Calculated properties

r2SCAN+D3(BJ)-ATM run on HfMoO4 [#65], neutral vacancy on the O sublattice (next to 1 Hf and 2 Mo), 24-atom cell (remark: doubtful: the average over energy may be far from the value at the Fermi level itself, and can even change the other way) finished: density of states within about 0.4 eV of the Fermi level = 0.240 states/eV per atom, spin polarisation near the Fermi level = 81.05 %
DFT-r2SCAN run on Sc2MnCo2Al [C2/m] finished: density of states within about 0.4 eV of the Fermi level = 0.766 states/eV per atom, spin polarisation near the Fermi level = -24.27 %, largest spin moment on one atom = 2.747 μB
DFT (LDA) run on ScIr6Si4 [#187] finished: density of states within about 0.4 eV of the Fermi level = 0.359 states/eV per atom
DFT (LDA) run on TaWSSe3 [P-3m1], neutral Cu interstitial, 36-atom cell finished: density of states within about 0.4 eV of the Fermi level = 0.398 states/eV per atom